Computed values

## hexagonal Zr3TaMo4C8 (P63/mmc)
r²SCAN results
incompressibility: 305 GPa

## tetragonal Ba3CaMg2Sn3 (P4/nmm)
r²SCAN results
density ρ: 4.51 g/cm^3
E_compound − E_competing phases: 18 meV atom⁻¹
cohesive energy (E_coh): 3.10 eV/atom
total density of states (TDOS) at E_F: 0.07 per eV per atom

## (10-10)-oriented hexagonal Hf2TiN surface (P63/mmc), slab: large
r²SCAN results
DFT-r2SCAN adsorption energy of atomic chlorine: -3.19 eV
r2SCAN E_ad(OH): -2.85 eV
ΔE(Cl*) − ΔE(OH*) computed with r2SCAN: -0.34 eV

## monoclinic W2SiS6 (P2)
r2SCAN+rVV10 results
incompressibility: 33 GPa

## monoclinic ScTi2N3 (C2/m)
r²SCAN results
volume per atom: 10.0 Å³ per atom

## Li3SbO4 (P2/c)
r²SCAN results
theoretical min. direct gap: 4.14 eV

## monoclinic nickel diphosphide
HSE06 results
theoretical E_gap: 1.22 eV
experiment: optical gap 0.73 eV (298 K)

## cubic Ir15Ga16 (Fm-3m)
r²SCAN results
volume per atom: 14.1 Å³ per atom

## monoclinic Mg6V11TcO36 (Cm)
r²SCAN results
enthalpy of formation: -2.58 eV/atom

## orthorhombic lithium metaantimonate (Pnna)
r2SCAN+rVV10 results
enthalpy of formation: -1.91 eV/atom

## hexagonal HfRe3N6 (P63/mcm)
r²SCAN results
density ρ: 11.99 g/cm^3
E_compound − E_competing phases: -67 meV atom⁻¹
cohesive energy (E_coh): 6.32 eV/atom
total density of states (TDOS) at E_F: 0.35 per eV per atom

## tetragonal cuprous selenide (P43212)
r2SCAN, harmonic results
min ω_opt(Γ) (r2SCAN, < 0 if imaginary): 44 1/cm
highest q = 0 phonon frequency from the analytic part of the r2SCAN dynamical matrix: 240 1/cm
minimum r2SCAN phonon frequency at cell-doubling zone-boundary points (negative if imaginary): 35 1/cm
r²SCAN minimum phonon frequency (negative if imaginary, otherwise set to 0): 0 1/cm
maximum phonon wavenumber at the r2SCAN level: 242 1/cm
phonon DOS centroid (r2SCAN): 134 1/cm